First-principles data

[DFT-r2SCAN] TiNb2TaSi4 in Pmm2 (remark: doubtful: it relaxed to a cell whose proportions differ from the given one's by over 8%): density of states within about 0.2 eV of the Fermi level = 0.451 states/eV per atom
[DFT (LDA)] MnNi7 in Fm-3m, at 4 GPa: density of states within about 0.2 eV of the Fermi level = 1.480 states/eV per atom, spin polarisation near the Fermi level = -38.41 %, largest spin moment on one atom = 2.784 μB
[DFT-r2SCAN] UCoSb in F-43m (remark: doubtful): density of states within about 0.2 eV of the Fermi level = 2.158 states/eV per atom, mean Fermi velocity = 0.576 10⁵ m/s, spin polarisation near the Fermi level = 99.14 %, largest spin moment on one atom = 2.342 μB
[optPBE-vdW] Ti2NbCo3 in Amm2, at 10 GPa: density of states within about 0.2 eV of the Fermi level = 1.343 states/eV per atom, spin polarisation near the Fermi level = -20.61 %, largest spin moment on one atom = 0.801 μB
[DFT-r2SCAN] Ca2Li4Zn3Ga in P-4m2 (remark: doubtful): density of states within about 0.2 eV of the Fermi level = 0.474 states/eV per atom
[DFT-r2SCAN] Sr2HfNiO6 in P4/mmm, -1.5% biaxial strain in the (110) plane (remark: doubtful: the average over energy may be far from the value at the Fermi level itself, and can even change the other way): density of states within about 0.2 eV of the Fermi level = 0.400 states/eV per atom
[DFT (LDA)] arsenic monosulfide (AsS) in Fm-3m, at 4.5 GPa: density of states within about 0.2 eV of the Fermi level = 0.568 states/eV per atom, mean Fermi velocity = 12.42 10⁵ m/s
[DFT-r2SCAN] La5N4As in Immm: density of states within about 0.2 eV of the Fermi level = 0.061 states/eV per atom
[DFT-r2SCAN] YWF6 in Fm-3m, -0.5% biaxial strain in the (001) plane: density of states within about 0.2 eV of the Fermi level = 1.698 states/eV per atom, energy relative to the unstrained cell = 0.951 meV/atom, mean in-plane stress, positive in tension = -1.302 GPa
[PBEsol+D3(BJ)-ATM] γ-TiCu in P4/nmm, +0.75% shear strain between [001] and [100]: density of states within about 0.2 eV of the Fermi level = 0.580 states/eV per atom, mean Fermi velocity = 4.047 10⁵ m/s, energy relative to the unstrained cell = 0.254 meV/atom, shear stress = 0.810 GPa
[OFR2] ThCu2Sb2 in P-3m1, +0.75% biaxial strain in the (0001) plane: density of states within about 0.2 eV of the Fermi level = 0.105 states/eV per atom, energy relative to the unstrained cell = 1.303 meV/atom, mean in-plane stress, positive in tension = 1.438 GPa
[MS-B86bl] Hf3Zr2N4 in C2/m, at 5 GPa: density of states within about 0.2 eV of the Fermi level = 0.346 states/eV per atom
[DFT-r2SCAN] Ta3MoSi2 in Fmm2: density of states within about 0.2 eV of the Fermi level = 0.726 states/eV per atom
[DFT-HSE06] Ca3Y in P4/nmm: density of states within about 0.2 eV of the Fermi level = 0.875 states/eV per atom
[DFT-PBEsol] Nb4Ga3 in P6/mmm, +0.5% uniaxial strain along [1-100]: density of states within about 0.2 eV of the Fermi level = 0.844 states/eV per atom, energy relative to the unstrained cell = 0.205 meV/atom, uniaxial stress, positive in tension = 0.977 GPa
[DFT-PBEsol] Zr4TaC5 in I4/m: density of states within about 0.2 eV of the Fermi level = 0.207 states/eV per atom, shear modulus (Hill average) = 190.1 GPa, Young's modulus (Hill average) = 457.7 GPa, elastic constant C11 = 535.1 GPa, elastic constant C12 = 129.6 GPa, elastic constant C13 = 110.6 GPa
[BLYP] NiCuPt in Imma, at 4.5 GPa: density of states within about 0.2 eV of the Fermi level = 1.200 states/eV per atom, spin polarisation near the Fermi level = -57.76 %, largest spin moment on one atom = 0.450 μB
[SOGGA] Sc2GaSb in Cmcm: density of states within about 0.2 eV of the Fermi level = 0.510 states/eV per atom
[DFT (LDA)] ZrCoZn5 in P4/mmm: density of states within about 0.2 eV of the Fermi level = 0.700 states/eV per atom
[HSE03] MoSnO2 in P3m1: density of states within about 0.2 eV of the Fermi level = 0.323 states/eV per atom, mean Fermi velocity = 6.581 10⁵ m/s
[DFT-PBEsol] Y2ScInSb4 in I-4m2: density of states within about 0.2 eV of the Fermi level = 0.362 states/eV per atom
[DFT-r2SCAN] CuGePSe in R3m, +1.5% biaxial strain in the (10-10) plane, other dimensions held: density of states within about 0.2 eV of the Fermi level = 0.142 states/eV per atom, energy relative to the unstrained cell = 4.784 meV/atom, mean in-plane stress, positive in tension = 2.639 GPa
[DFT-PBEsol] MgZrPd2 in P63/mmc: density of states within about 0.2 eV of the Fermi level = 0.648 states/eV per atom, shear modulus (Hill average) = 41.28 GPa, Young's modulus (Hill average) = 112.2 GPa, energy relative to the Fm-3m structure = 43.67 meV/atom, Poisson's ratio (Hill average) = 0.358, longitudinal speed of sound in a polycrystal = 4.902 km/s
[WC] Cu8Ga in I4/mmm, +1% uniaxial strain along [001]: density of states within about 0.2 eV of the Fermi level = 0.320 states/eV per atom